DFT results

Compound	System	Theory	Remark	Result
TiN(111) ending in a complete oxygen layer at the would-be nitrogen sites, with every third O atom bonded to H	reaction C5H13O2Si* + H2 → C5H14O2Si + H* at a full inhibitor layer of trimethoxy(propyl)silane (bound by Si(nPr)(OMe)3 + H* → SiC5H13O2* + CH4O; 1.8 per nm²), in-plane cell area 1.62 nm²	r²SCAN+rVV10	-	Si–H separation at the saddle point for the bond that forms 1.76 angstrom; H–O separation at the saddle point for the bond that forms 1.47 angstrom; H-H separation in the transition state, bond broken in the reaction 0.85 angstrom; dTS(Si–O) of the bond cleaved in the reaction 2.42 angstrom; lower limit of the transition-state imaginary frequency 630 cm-1
pristine Cu(111)	reaction Ru(EtCp)(dmpd) → Ru(dmpd)* + EtCp* (Ru(EtCp)(dmpd) = (2,4-dimethylpentadienyl)(ethylcyclopentadienyl)ruthenium) at a full inhibitor layer of butanethiol (bound by BuSH → C4H9S* + ½ H2; 6.1 per nm²), surface cell area 1.48 nm², p = 10 Pa	transition-state theory on optB88-vdW//r²SCAN+rVV10	not checked against measurements; a surface atom is drawn up, over an unknown barrier; from a constrained structure, not a true saddle; its electronic state is in doubt; the final products' energy is unknown; with estimated vibrations	log10 of the site-normalized net reaction rate in s⁻¹ at 150 °C, with competing channels neglected -40.6; log10 of the site-normalized net reaction rate in s⁻¹ at 250 °C, with competing channels neglected -33.1; log10 of the site-normalized net reaction rate in s⁻¹ at 350 °C, with competing channels neglected -28.0
bare W(110)	reaction AlMe3 → AlMe2* + Me* (AlMe3 = trimethylaluminium) at a full inhibitor layer of butanethiol (bound by BuSH → C4H9S* + ½ H2; 6.1 per nm²), 1.48 nm² cell	r²SCAN+rVV10	not checked against measurements; the inhibitors move aside, over an unknown barrier	ΔE, separated reactants → adsorbed products 1.82 eV
hydroxylated monoclinic ZrO2(-111), with 4.5 bridging OH per nm², carrying the product of O-H* + MoO2(acac)2 → O-MoO2(acac)* + Hacac	reaction MoO2(acac)* + H2 → MoHO2* + Hacac, 1.33 nm² cell, gas at 10 Pa	transition-state theory on HSE06-D3(BJ)//r²SCAN+rVV10	not checked against measurements	log10 of the site-normalized net reaction rate in s⁻¹ at 150 °C, with competing channels neglected -13.5; log10 of the site-normalized net reaction rate in s⁻¹ at 250 °C, with competing channels neglected -10.4; log10 of the site-normalized net reaction rate in s⁻¹ at 350 °C, with competing channels neglected -8.3; log10 of the site-normalized net reaction rate in s⁻¹ at 450 °C, with competing channels neglected -6.7
Co native oxide surface model: wurtzite CoO(0001), 5.7 OH/nm², all bridging	H2O adsorbed on a full inhibitor layer of ethanol (bound by EtOH + OH* → C2H5O* + H2O; 5.7 per nm²), in-plane cell area 1.40 nm²	HSE06-D3(BJ)//r²SCAN+rVV10	r2SCAN+rVV10 missed its lab check on layers' densities and losses; includes a rearrangement of the surface; the reference surface relaxed to a lower form	molecular adsorption energy, E(surface + molecule) − E(surface) − E(molecule) -0.78 eV
amorphous MoO3 with 4.1 OH per nm² (a model of molybdenum's native oxide)	H2 adsorbed on a full inhibitor layer of acetic acid (bound by AcOH + OH* → C2H3O2* + H2O; 4.1 per nm²), 1.46 nm² cell	r²SCAN+rVV10	one patch of a glass that a learned potential made; the reference surface relaxed to a lower form	dipole moment change per cell upon adsorption (positive end outward = positive) -0.03 e Å; zero-point energy (ZPE) contribution to the adsorption energy 0.05 eV; molar entropy of adsorption (harmonic) at 250 °C and 1 bar -70 J/(mol K)
a-Al2O3 with a surface OH coverage of 7.2 per nm²	MoCl5 adsorbed on a full inhibitor layer of phenylphosphonic acid (bound by PhPO3H2 + OH* → PC6H6O3* + H2O; 3.6 per nm²), less one molecule per cell,, in-plane cell area 1.11 nm²	rev-vdW-DF2//r²SCAN+rVV10	not checked against measurements; one patch of a glass that a learned potential made; the reference layer relaxed to a lower form; the slab has a lower form	molecular adsorption energy, E(surface + molecule) − E(surface) − E(molecule) -0.86 eV
hydrogen-terminated silicon (110) surface with one H atom on each topmost Si	reaction Si-H* + MoCl5 → Si-MoCl4* + HCl, surface cell area 1.25 nm², p = 10 Pa	transition-state theory on optB88-vdW//r²SCAN+rVV10	r2SCAN+rVV10 missed its lab check on sticking probabilities; a spin crossing wasn't calculated	Arrhenius activation energy Ea with the adsorbed state as initial state, T = 250 °C 1.29 eV; log10 of the surface reaction rate constant relative to the adsorbed state, k in s⁻¹, T = 250 °C 2.5; log10 of the rate constant of the reverse reaction in s⁻¹ at 250 °C 10.9; log10 γ (γ = reaction probability per collision) at 250 °C -9.0
OH-terminated a-WO3 (4.1 OH/nm²) as a model for tungsten native oxide	reaction Mo(PhEt)2 → C16H19Mo* + H* (by C-H scission; Mo(PhEt)2 = bis(ethylbenzene)molybdenum), in-plane cell area 1.46 nm²	optB88-vdW//r²SCAN+rVV10	r2SCAN+rVV10 missed its lab check on barriers; a lower path may exist; an electron probably moves on adsorption; one patch of a glass that a learned potential made; the adsorbed molecule is an ion	ΔE‡ (from the adsorbed state) 3.24 eV
amorphous Si3N4 with 4.3 NH2 and 4.3 NH per nm², carrying the product of Ru(PhEt)(Et-chd) → Ru(PhEt)* + Et-chd	reaction Ru(PhEt)* + H2 → Ru(H2)* + PhEt (with the co-reactant's H-H bond parted), in-plane cell area 1.16 nm²	r²SCAN+rVV10	not checked against measurements; its edge-sharing tetrahedra may be unusually reactive; one patch of a glass that a learned potential made; the precursor's own reaction is doubtful; the reference surface relaxed to a lower form; the slab has a lower form; the surface rearranged as it relaxed	reaction energy from the separated reactants to the separated products 0.44 eV
pristine Mo(110)	reaction C7H15F3NSi* → CH2* + C6H13F3NSi* at a full inhibitor layer of (dimethylamino)dimethyl(3,3,3-trifluoropropyl)silane (bound by SiMe2(C2H4CF3)(NMe2) → SiC7H15NF3* + ½ H2; 2.0 per nm²), in-plane cell area 1.54 nm²	transition-state theory on rev-vdW-DF2//r²SCAN+rVV10	r2SCAN+rVV10 missed its lab check on layers' densities and losses; the products may lie far above their lowest places; the reference surface relaxed to a lower form; with estimated vibrations	log10 of the rate constant of the reverse reaction in s⁻¹ at 250 °C 7.7
a-HfO2 with a surface OH coverage of 6.7 per nm²	trichloro(cyclopentadienyl)hafnium adsorbed on a full inhibitor layer of acetylacetone (enol) (bound by Hacac + OH* → C5H7O2* + H2O; 3.3 per nm²), in-plane cell area 1.19 nm²	r²SCAN+rVV10	one patch of a glass that a learned potential made	minimum interatomic distance between Cl of the adsorbed molecule and H of the substrate surface 2.59 angstrom; elevation of the precursor's Hf above the highest non-hydrogen atom of the undisturbed layer 1.8 angstrom; Q_Bader(adsorbate) 0.00 e
hydrogen-passivated Si0.5Ge0.5(100)-(2×1) surface with a single H on every dimer atom	reaction Si-H* + HfCp(NMe2)3 → Si-Hf(C5H5)(NMe2)2* + HNMe2 (HfCp(NMe2)3 = (cyclopentadienyl)tris(dimethylamido)hafnium), surface cell area 1.22 nm², p = 10 Pa	transition-state theory on r²SCAN+rVV10	this method missed its lab check on sticking probabilities; one random arrangement of the alloy; with estimated vibrations	log10 A (s⁻¹), reaction from the adsorbed state, 250 °C 12.7; log10 of the surface reaction rate constant relative to the adsorbed state, k in s⁻¹, T = 250 °C 7.3
pristine Ru(0001)	tricarbonyl(trimethylenemethane)ruthenium adsorbed on a full inhibitor layer of 1-hexene (bound by BuCHCH2 → C6H11* + ½ H2; 4.4 per nm²), less one molecule per cell,, in-plane cell area 1.57 nm²	transition-state theory on rev-vdW-DF2//r²SCAN+rVV10	not checked against measurements; it binds more strongly between the inhibitors; rates may be too high at low temperature; with estimated vibrations	activation energy of non-dissociative desorption at 250 °C (Arrhenius) 0.63 eV; log10 k_des (k_des in s⁻¹) for desorption of the intact molecule at 150 °C 10.0; log10 k_des (k_des in s⁻¹) for desorption of the intact molecule at 250 °C 11.5; log10 k_des (k_des in s⁻¹) for desorption of the intact molecule at 350 °C 12.4
amorphous SiO2 with 4.1 OH per nm²	MoCl5 adsorbed on a full inhibitor layer of benzoic acid (bound by PhCOOH + OH* → C7H5O2* + H2O; 3.4 per nm²), less one molecule per cell,, 1.45 nm² cell	r²SCAN+rVV10	not checked against measurements; one patch of a glass that a learned potential made; the slab has a lower form	molecular adsorption energy, E(surface + molecule) − E(surface) − E(molecule) -1.31 eV
H-terminated 4H-SiC(0001) (one H per surface Si atom)	reaction Si-H* + HfCp(NMe2)3 → Si-NMe2* + HfH(C5H5)(NMe2)2 (HfCp(NMe2)3 = (cyclopentadienyl)tris(dimethylamido)hafnium), surface cell area 0.98 nm², p = 10 Pa	transition-state theory on HSE06-D3(BJ)//r²SCAN+rVV10	r2SCAN+rVV10 missed its lab check on sticking probabilities; on the hexagonally stacked one of this polytype's two terraces; with estimated vibrations	log10 of the site-normalized net reaction rate in s⁻¹ at 150 °C, with competing channels neglected -26.8; log10 of the site-normalized net reaction rate in s⁻¹ at 250 °C, with competing channels neglected -22.5; log10 of the site-normalized net reaction rate in s⁻¹ at 350 °C, with competing channels neglected -19.6; log10 of the site-normalized net reaction rate in s⁻¹ at 450 °C, with competing channels neglected -17.4